First-principles data

Task: estimate the PET-MAD-S 1.6 (machine-learned potential) result for the neutral Sb vacancy (4-fold site) in La$_{2}$Pd$_{4}$AuSb$_{3}$ (P-4m2, no. 115) (relative to the pure elements, supercell of 30 atoms).
Answer: formation energy E$_{f}$ 1.99 eV

Q: What does r²SCAN+SOC give for a neutral Al vacancy (site 2 of 3) in Cu2GaAl3 (P-4m2) (48-atom cell, from the pure elements) (remark: doubtful)?
A: The formation energy E$_{f}$ is 2.31 eV.

Task: estimate the OFR2 result for neutral antisite Al on the In sublattice (site 1 of 3) in ordered In$_{0.375}$Al$_{0.625}$P$_{0.125}$As$_{0.875}$ (R3m, no. 160) (relative to the pure elements, supercell of 48 atoms) (remark: doubtful: it includes the strain energy of another functional's geometry).
Answer: formation energy E$_{f}$ -0.60 eV

Task: estimate the r²SCAN+SOC result for a neutral Sn vacancy (next to 12 Cu and 4 Sn) in ScCu8Sn3 (P3m1) (36-atom cell, from the pure elements) (remark: doubtful: it includes the strain energy of another functional's geometry).
Answer: formation energy E$_{f}$ -0.26 eV

Task: estimate the MACE-MPA-0+D3(BJ) (machine-learned potential) result for the neutral Te vacancy (site 2 of 5) in Zn$_{6}$STe$_{5}$ (Pm, no. 6) (relative to the pure elements, supercell of 24 atoms).
Answer: formation energy E$_{f}$ 3.12 eV

Task: estimate the PBEsol result for the neutral Ti vacancy in TiMn$_{2}$ (Fd-3m, no. 227) (24-atom simulation cell, Mn-rich chemical potentials).
Answer: formation energy E$_{f}$ 3.40 eV

Q: What does PBEsol give for neutral antisite Y on the Bi sublattice in YNiBi (I-4m2, no. 119) (referenced to the elemental phases, 24 atoms per supercell, biaxial ε$_{∥}$ = +2% in (001))?
A: The formation energy E$_{f}$ is 2.94 eV.

Q: What does optB86b-vdW give for the neutral In vacancy (next to 12 Sr) in Sr$_{7}$In$_{3}$O$_{2}$ (P2/m, no. 10) (relative to the pure elements, supercell of 24 atoms) (remark: doubtful: it includes the strain energy of another functional's geometry)?
A: The formation energy E$_{f}$ is 2.50 eV.